Computed values

With PET-OMAD-S (machine-learned potential), we obtain for hexagonal caesium magnesium chloride (space group P6<sub>3</sub>/mmc, hexagonal) (biaxially strained by -1.5% in the (0001) plane) (remark: without LO-TO splitting) a highest optical phonon frequency at Γ of 382 cm-1.

In the lab, unstrained BN (hexagonal, P63/mmc) shows a band gap of 5.8 eV (direct). With HSE06@PBE, we obtain for h-BN (space group P63/mmc) (-1.5% uniaxial strain along [0001]) a calculated energy band gap of 4.68 eV.